Calculated properties

amorphous Al2O3 film surface with an areal OH density of 7.2/nm², MoO2Cl2 adsorbed on a full inhibitor layer of CF3COOH (bound by CF3COOH + OH* → C2O2F3* + H2O; 3.6 per nm²), less one molecule per cell,, 1.11 nm² surface unit cell by transition-state theory on HSE06-D3(BJ)//r2SCAN+rVV10 (remark: not checked against measurements; one patch of a glass that a learned potential made; the slab has a lower form; with estimated vibrations) -> Arrhenius desorption activation energy of the intact molecule at 400 °C 1.18 eV, log10 of the rate constant for non-dissociative desorption in s⁻¹ at 250 °C 7.1, log10 of the rate constant for non-dissociative desorption in s⁻¹ at 400 °C 9.7, log10 of the rate constant for non-dissociative desorption in s⁻¹ at 550 °C 11.3